(100)-oriented tetragonal TaNb2C3 surface (space group P4/nmm), 7.9 Å film by HSE06 -> work function 3.8 eV
(11-20)-oriented trigonal Hf2NiCu3Ga2 surface (space group P3m1), 8.2 Å film by HSEsol -> work function 4.6 eV
Hf2PSe (space group R3m), (11-20) surface, 3.6 Å film by PBEsol -> work function 4.1 eV
(110)-oriented tetragonal Si2C surface (space group I4_1/amd), 6.9 Å film by HSE06 -> work function 5.1 eV